Computed values

a RuAl(100) (Pm-3m)/AgIn5Se8(001) (P-42m) junction was studied in r2SCAN+rVV10, where its minimum distance across the interface d_min equals 2.39 Å and its interface dipole (ID) equals -0.43 eV.
an Y2BiO2(101) (I4/mmm)/TbZn(110) (Pm-3m) junction was studied in r2SCAN+rVV10, where its ideal work of separation (W_sep) equals 1.77 J m-2, its minimum distance across the interface d_min equals 2.12 Å and its Φ(Y2BiO2) − Φ(TbZn) equals 0.03 eV.
a vertical Mo0.5W0.5Se2/MoSe2 heterostructure of monolayers was studied in r2SCAN+rVV10, where its interlayer binding energy equals 17.31 meV Å⁻², its interlayer spacing equals 3.547 Å and its interfacial dipole shift equals 0.008 eV.
a Li2ZrF6(10-10) (P-31m)/HgCdO2(11-1) (C2/m) junction was studied in r2SCAN+rVV10, where its ideal work of separation (W_sep) equals 0.57 J m-2, its minimum distance across the interface d_min equals 2.01 Å and its interface dipole (ID) equals -0.24 eV.